Simulation summary

According to r²SCAN+rVV10, wurtzite GaN with Be on 8.33% of the cation sites and Ti on 8.33% of the cation sites (stress-free, one quasi-random Ga40Be4Ti4N48 cell) (remark: not checked against measurements) has a square of the thickness-mode electromechanical coupling factor k_t of 1.5 %.
According to rev-vdW-DF2, the transition state for diffusion of H into the Al-terminated γ-TiAl(110) surface (indices of the four-atom cell, 1.5 H atoms/nm², between its most stable site up to 2.15 Å deep and that 2.15 to 4.3 Å deep) has a lower of the two H vibrational frequencies perpendicular to the path (host atoms fixed) of 1477 cm-1 and a higher frequency of the two H modes orthogonal to the reaction coordinate in a rigid host of 1801 cm-1.
According to ωB97X-D3(BJ), gaseous SiF3(Me-amd)⁺ (doublet, cation of: (N,N'-dimethylacetamidinato)trifluorosilane) has a min ∠F-Si-N of 88 deg, a max. bond angle F-Si-N of 158 deg and a θ(N–Si–N) of 64 deg.
At the transition-state theory on optB88-vdW//r²SCAN+rVV10 level, the reaction [C4H10O3P]* + Mo(CO)6 → [C4H10O3P]Mo(CO)5* + CO at a full inhibitor layer of butylphosphonic acid (bound by BuPO3H2 + OH* → PC4H10O3* + H2O; 5.4 per nm²), less one molecule per cell, on amorphous Al2O3 with 7.2 OH per nm² (1.11 nm² cell, gas at 10 Pa) (remark: not checked against measurements; no saddle was found; one patch of a glass that a learned potential made; the products lie above the transition state; the reference layer relaxed to a lower form; the slab has a lower form; with estimated vibrations) shows a log10 of the site-normalized net reaction rate in s⁻¹ at 150 °C, with competing channels neglected of -13.9, a log10 of the site-normalized net reaction rate in s⁻¹ at 250 °C, with competing channels neglected of -11.2 and a log10 of the site-normalized net reaction rate in s⁻¹ at 350 °C, with competing channels neglected of -9.4.
At the LAK on r²SCAN geometries level, an O atom (neighbours Zn at 1.87 Å (which has 4 O), In at 2.05 Å (4 O), In at 2.10 Å (3 O); 2.97 Å from the defect) at an O vacancy holding one H (charge 0; as H on metal; the missing O was bonded to 1 In, 1 Ga and 2 Zn; nearest metals Ga at 1.9 Å, Zn at 2.0 Å, In at 2.2 Å, Zn at 2.7 Å and Ga at 3.5 Å) in reduced-density amorphous InGaZnO4 (ρ = 5.53 g cm⁻³) (remark: not checked against measurements; a learned potential made the glass; it may ionize in a larger cell; this form is never the stable one in HSE06) shows a ¹⁷O isotropic hfcc of -59.1 MHz, a principal ¹⁷O hyperfine coupling constant of smallest magnitude of -49.5 MHz, an intermediate-magnitude principal component of the oxygen-17 hyperfine interaction of -50.2 MHz and a ¹⁷O hyperfine principal value (largest in magnitude) of -77.4 MHz.
According to HSE06, substitutional defect Y_Mo in an unsupported 2H-MoS2 sheet one monolayer thick (remark: not checked against measurements) has a neutral defect formation energy referenced to hcp Y and bcc Mo of 1.39 eV.
According to r²SCAN ΔSCF on r²SCAN+rVV10 geometries, a Cl atom (bonded to Hf; one of 2 alike) of intact adsorbed HfCl4 on adsorbate-free Al(111) (coverage 0.91 per nm²) (remark: its lab check passed, but had no case like this) has a Cl 2p3/2 binding energy (referenced to the Fermi level, calibrated to one measured line) of 198.57 eV.
According to r²SCAN+rVV10, the reaction O-[C6H11]* + Hf(NMe2)4 → O-Hf(NMe2)3* + [C6H11]NMe2 (Hf(NMe2)4 = tetrakis(dimethylamido)hafnium) at a full inhibitor layer of 3-hexyne (bound by hexyne + H* → C6H11*; 2.7 per nm²) on amorphous TiO2 with 4.1 OH/nm² (1.46 nm² cell) (remark: one patch of a glass that a learned potential made) has a Bader charge of the reacting O atom at the transition state of -1.15 e, a Bader charge of the reacting C atom at the transition state of 0.40 e, a Bader charge of the reacting Hf atom at the transition state of 2.46 e and a Bader charge of the reacting N atom at the transition state of -1.06 e.
At the RPBE//rev-vdW-DF2 level, the reaction Ru(acac)2(CO)2* → Ru(CH3C(O)CHC(CH2)O)(acac)(CO)2* + H* on Ru(0001) precovered with 1.9 acac per nm² (1.59 nm² cell, acac: acetylacetonate) (remark: any barrier to entering the layer is left out) shows a saddle-point energy with respect to the gaseous reactant of 2.43 eV.
According to r²SCAN-D4//ωB97X-D3(BJ), gaseous Ga(iPr) (name: isopropylgallium) (remark: this method's mean absolute error is over its lab check's limit) has an IE_v of 7.21 eV.
According to r²SCAN, wurtzite Al0.75Sc0.25N co-doped with Ca (2.08% of cation sites) and Hf (2.08% of cation sites) (stress-free, one quasi-random Al34Sc12HfCaN48 cell) has a static dielectric constant perpendicular to c at fixed strain of 9.31 and a static dielectric tensor component ε_33 at fixed strain of 12.36.
At the optB88-vdW//rev-vdW-DF2 level, adsorbed MoO2Cl2 on Si-terminated tetragonal MoSi2(112) (remark: the same calculation in rev-vdW-DF2 missed its lab check; some starts fell apart, so it may be short-lived) shows an E_ads (negative if bound) of -3.02 eV and a formation energy (reference phases: Mo(s), HCl(g), H2O(g), H2(g)) of -3.86 eV.